crystal, space group, method, formation energy [eV per atom]
ZrScMg, "P4/nmm, tetragonal", DFT-r2SCAN, -0.04